Calculated properties

We ran DFT-r2SCAN on the (010) surface of InAlN2 (Pmc21) (17.3 Å film) and found that its ionisation energy is 5.32 eV. We ran PBE+D3(BJ) on the (11-20) surface of Mg3ZnO4 (R-3m) (6.0 Å film) and found that its ionisation energy is 4.49 eV. We ran PBE+rVV10L on ScInGa2O6 (10-10) (P-3m1) (d_slab = 5.7 Å) and found that its ionisation energy is 6.69 eV. We ran DFT-HSE06 on TiSiO4 (010) (Cmmm) (d_slab = 15.9 Å) and found that its ionisation energy is 8.59 eV. When rutile GeO2 (100) (P42/mnm) (d_slab = 11.2 Å) is calculated with WC, the ionisation energy is 8.31 eV. When the (010) surface of In3GaN4 (Cm) (6.9 Å film) is calculated with HSEsol, the ionisation energy is 6.12 eV. When a sheet of Mo4Se5S3 (Cm) (N = 2 layers) is calculated with HSE06@PBE (remark: doubtful), the ionisation energy is 5.19 eV. We ran PBE+D3(BJ) on Al3PN2 (110) (Cmc21) (d_slab = 15.1 Å) and found that its ionisation energy is 5.83 eV. When alpha-cristobalite SiO2 (001) (d_slab = 8.8 Å) is calculated with DFT-PBEsol, the ionisation energy is 8.07 eV. In experiments on SiO2 (amorphous), the ionisation energy is 9.4 eV. When the (11-20) surface of In2Al3P2As3 (R3m) (8.1 Å film) is calculated with DFT-PBE, the ionisation energy is 5.24 eV. We ran AM05 on a sheet of InAlSeTe (remark: doubtful) and found that its ionisation energy is 4.74 eV. We ran PBE0@PBE on hexagonal La2O2S (10-11) (P-3m1) (d_slab = 6.2 Å) and found that its ionisation energy is 5.84 eV. We ran vdW-DF-C09 on CaLaAlO4 (100) (I4mm) (d_slab = 3.7 Å) and found that its ionisation energy is 4.61 eV. When a sheet of Pb5Ge3Se8 is calculated with DFT-r2SCAN (remark: doubtful), the ionisation energy is 4.32 eV. We ran DFT-PBEsol on NaCl-type RbH (110) (d_slab = 16.8 Å) and found that its ionisation energy is 3.16 eV. We ran rev-vdW-DF2 on a sheet of orthorhombic PdS2 (N = 2 layers) and found that its ionisation energy is 5.39 eV. We ran DFT-HSE06 on a neutral vacancy on the Se sublattice (next to 3 Sb) in a sheet of InSbSe3 (35-atom supercell) (remark: doubtful) and found that its ionisation energy is 5.94 eV. When BaSrZn2O2S2 (010) (Amm2) (d_slab = 5.8 Å) is calculated with DFT-PBE, the ionisation energy is 4.35 eV. When wurtzite CdTe (10-10) (P63mc) (d_slab = 16.2 Å) is calculated with DFT-PBE, the ionisation energy is 5.30 eV. When CdTe (phase not stated) is measured, the ionisation energy is 5.78 eV (photothreshold). When the (010) surface of In3Ga2As5 (Cm) (8.5 Å film) is calculated with DFT-PBE, the ionisation energy is 4.92 eV. We ran DFT-PBE on the (10-10) surface of wurtzite GaN (P63mc) (8.4 Å film) and found that its ionisation energy is 5.66 eV. In the lab, GaN (P63mc) shows an ionisation energy of 7.5 eV (p-type; sum of electron affinity and band gap). We ran DFT-r2SCAN on GaAl4P5 (100) (I-4) (d_slab = 4.4 Å) and found that its ionisation energy is 5.98 eV. We ran DFT-PBEsol on HgZnSeTe (11-20) (P3m1) (d_slab = 6.5 Å) and found that its ionisation energy is 5.52 eV. When trirutile-type MgBi2O6 (100) (d_slab = 4.9 Å) is calculated with r²SCAN0, the ionisation energy is 9.63 eV.